DFT results

According to DFT-r2SCAN, an O atom (bonded to 2 Ga and 1 Zn; 2.79 Å from the defect) at interstitial H (charge +1; as a hydroxyl; nearest metals Ga at 2.5 Å, Ga at 2.5 Å, Ga at 2.8 Å, Zn at 3.1 Å and Zn at 3.3 Å) in amorphous Ga-Zn-O with Ga:Zn = 5:1 (remark: not checked against measurements; a learned potential made the glass; without the cell's charged background, about 0.2 eV higher per unit of positive charge; with the core hole its sign may differ) has an initial-state O 1s binding-energy shift (relative to its element's mean in the defect-free film) of 0.25 eV and an initial-state O 1s binding-energy shift (relative to the same atom without the defect) of 0.24 eV.

According to DFT-r2SCAN, an O atom (bonded to 2 In and 2 Zn; 3.34 Å from the defect) at an O vacancy (charge +2; the missing O was bonded to 2 In and 2 Zn; nearest metals Zn at 1.7 Å, In at 2.2 Å, In at 2.3 Å, Zn at 2.9 Å and Zn at 3.2 Å) in amorphous In-Zn-O with In:Zn = 1:2 (remark: not checked against measurements; a learned potential made the glass; without the cell's charged background, about 0.2 eV higher per unit of positive charge; with the core hole its sign may differ) has an initial-state O 1s binding-energy shift (relative to its element's mean in the defect-free film) of 0.24 eV and an initial-state O 1s binding-energy shift (relative to the same atom without the defect) of 0.15 eV.

At the DFT-r2SCAN level, an O atom (bonded to 3 In and 1 Zn; 3.14 Å from the defect) at an O vacancy with one H 2.7 Å away (charge -1; as H on metal; the missing O was bonded to 3 In and 1 Zn; the metals nearest to the vacant site are In at 1.5 Å, In at 2.1 Å, Zn at 2.2 Å, In at 2.4 Å and In at 3.7 Å) in amorphous In-Zn oxide (In:Zn = 2:1) (remark: not checked against measurements; a learned potential made the glass; it may ionize in a larger cell; metals trap two of the electrons, and in HSE06 such forms are almost never as stable as charge +1; without the cell's charged background, about 0.2 eV higher per unit of positive charge; with the core hole its sign may differ) shows an initial-state O 1s binding-energy shift (relative to its element's mean in the defect-free film) of -0.09 eV and an initial-state O 1s binding-energy shift (relative to the same atom without the defect) of 0.10 eV.

At the DFT-r2SCAN level, an O atom (bonded to 1 In and 3 Ga; 2.87 Å from the defect) at an O vacancy holding one H (charge -1; as H on metal; the missing O was bonded to 3 Ga and 1 Zn; nearest metals Ga at 1.5 Å, Ga at 1.8 Å, Zn at 2.2 Å, Ga at 2.4 Å and Zn at 3.4 Å) in amorphous In-Ga-Zn oxide (In:Ga:Zn = 1:4:1) (remark: not checked against measurements; a learned potential made the glass; it may ionize in a larger cell; metals trap two of the electrons, and in HSE06 such forms are almost never as stable as charge +1; without the cell's charged background, about 0.2 eV higher per unit of positive charge; with the core hole its sign may differ) shows an initial-state O 1s binding-energy shift (relative to its element's mean in the defect-free film) of -0.31 eV and an initial-state O 1s binding-energy shift (relative to the same atom without the defect) of -0.20 eV.

According to DFT-r2SCAN, an O atom (bonded to 1 In and 3 Ga; to 1 In and 2 Ga without the defect; 2.50 Å from the defect) at an O vacancy holding one H (charge +1; as H on metal; the missing O was bonded to 3 Ga; nearest metals Ga at 1.7 Å, Ga at 1.9 Å, Ga at 2.2 Å, In at 3.2 Å and Ga at 3.7 Å) in amorphous In-Ga-O with In:Ga = 1:2 (remark: not checked against measurements; a learned potential made the glass; includes a lasting rearrangement of the glass; without the cell's charged background, about 0.2 eV higher per unit of positive charge; with the core hole its sign may differ) has an initial-state O 1s binding-energy shift (relative to its element's mean in the defect-free film) of 0.07 eV and an initial-state O 1s binding-energy shift (relative to the same atom without the defect) of -0.14 eV.

At the DFT-r2SCAN level, an O atom (bonded to 2 In and 1 Zn; 2.95 Å from the defect) at an O vacancy with one H 2.3 Å away (charge +1; as H on metal; the missing O was bonded to 1 In, 1 Ga and 2 Zn; the metals nearest to the vacant site are Ga at 2.0 Å, Zn at 2.2 Å, Zn at 2.4 Å, In at 3.0 Å and Ga at 3.1 Å) in amorphous InGaZnO4 (a-InGaZnO4) (remark: not checked against measurements; a learned potential made the glass; without the cell's charged background, about 0.2 eV higher per unit of positive charge; with the core hole its sign may differ) shows an initial-state O 1s binding-energy shift (relative to its element's mean in the defect-free film) of -0.86 eV and an initial-state O 1s binding-energy shift (relative to the same atom without the defect) of 0.20 eV.

At the DFT-r2SCAN level, an O atom (bonded to 2 Ga and 1 Zn; 3.15 Å from the defect) at interstitial H (charge -1; as H on metal; nearest metals Ga at 1.6 Å, Zn at 1.8 Å, Zn at 3.0 Å, Ga at 3.4 Å and Ga at 3.4 Å) in amorphous Ga-Zn-O with Ga:Zn = 2:1 (remark: not checked against measurements; a learned potential made the glass; usually not the lowest form at this charge; without the cell's charged background, about 0.2 eV higher per unit of positive charge; with the core hole its sign may differ) shows an initial-state O 1s binding-energy shift (relative to its element's mean in the defect-free film) of -0.08 eV and an initial-state O 1s binding-energy shift (relative to the same atom without the defect) of -0.03 eV.

According to DFT-r2SCAN, an O atom (neighbours Ga at 1.90 Å (which has 5 O), Zn at 1.99 Å (5 O), In at 2.10 Å (6 O); 2.47 Å from the defect) at an O vacancy (charge 0; the missing O was bonded to 1 In and 2 Ga; nearest metals Ga at 1.5 Å, Ga at 1.7 Å, In at 2.7 Å, Ga at 3.3 Å and Zn at 3.6 Å) in amorphous mixed oxide of indium, gallium and zinc in the atomic proportions 3:2:1 (remark: not checked against measurements; a learned potential made the glass; with the core hole its sign may differ) has an initial-state O 1s binding-energy shift (relative to its element's mean in the defect-free film) of -0.11 eV and an initial-state O 1s binding-energy shift (relative to the same atom without the defect) of 0.34 eV.

According to DFT-r2SCAN, an O atom (bonded to 3 In and 1 Zn; 2.90 Å from the defect) at interstitial H (charge -1; as H on metal; nearest metals Zn at 1.7 Å, Zn at 1.9 Å, Zn at 2.5 Å, Zn at 2.8 Å and Zn at 3.1 Å) in amorphous mixed oxide of indium, gallium and zinc in the atomic proportions 2:1:3 (remark: not checked against measurements; a learned potential made the glass; usually not the lowest form at this charge; includes a lasting rearrangement of the glass; without the cell's charged background, about 0.2 eV higher per unit of positive charge; with the core hole its sign may differ) has an initial-state O 1s binding-energy shift (relative to its element's mean in the defect-free film) of -0.33 eV and an initial-state O 1s binding-energy shift (relative to the same atom without the defect) of -0.17 eV.

According to DFT-r2SCAN, an O atom (neighbours Ga at 1.85 Å (which has 4 O), In at 2.10 Å (5 O), In at 2.30 Å (5 O); 2.93 Å from the defect) at an O vacancy holding one H (charge -1; as H on metal; the missing O was bonded to 2 In and 2 Ga; nearest metals In at 1.9 Å, Ga at 2.1 Å, In at 2.2 Å, Ga at 2.3 Å and Ga at 3.4 Å) in amorphous In-Ga oxide (In:Ga = 2:1) (remark: not checked against measurements; a learned potential made the glass; it may ionize in a larger cell; metals trap two of the electrons, and in HSE06 such forms are almost never as stable as charge +1; includes a lasting rearrangement of the glass; without the cell's charged background, about 0.2 eV higher per unit of positive charge; with the core hole its sign may differ) has an initial-state O 1s binding-energy shift (relative to its element's mean in the defect-free film) of -0.58 eV and an initial-state O 1s binding-energy shift (relative to the same atom without the defect) of -0.51 eV.

According to DFT-r2SCAN, an O atom (bonded to 4 In; 3.56 Å from the defect) at interstitial H (charge +1; as a hydroxyl; nearest metals Zn at 2.5 Å, In at 2.6 Å, In at 2.7 Å, In at 2.9 Å and In at 3.1 Å) in amorphous In-Zn-O with In:Zn = 5:1 (remark: not checked against measurements; a learned potential made the glass; without the cell's charged background, about 0.2 eV higher per unit of positive charge; with the core hole its sign may differ) has an initial-state O 1s binding-energy shift (relative to its element's mean in the defect-free film) of -0.02 eV and an initial-state O 1s binding-energy shift (relative to the same atom without the defect) of -0.11 eV.

At the DFT-r2SCAN level, an O atom (neighbours Ga at 1.86 Å (which has 4 O), Ga at 1.92 Å (5 O), In at 2.12 Å (5 O); 3.59 Å from the defect) at an O vacancy (charge 0; the missing O was bonded to 1 In and 2 Ga; nearest metals Ga at 1.5 Å, In at 1.8 Å, Ga at 2.3 Å, Ga at 3.2 Å and Ga at 3.4 Å) in amorphous In-Ga-O with In:Ga = 1:5 (remark: not checked against measurements; a learned potential made the glass; with the core hole its sign may differ) shows an initial-state O 1s binding-energy shift (relative to its element's mean in the defect-free film) of 0.00 eV and an initial-state O 1s binding-energy shift (relative to the same atom without the defect) of -0.56 eV.